{"compound": "Ca2SF2", "space_group": "P-3m1, no. 164", "method": "r²SCAN", "mh* (ab plane) [m₀]": 1.3}
{"compound": "Sr5Ge7", "space_group": "P-62m, no. 189", "method": "r²SCAN", "mean interband ε″ (800–2500 nm)": 15}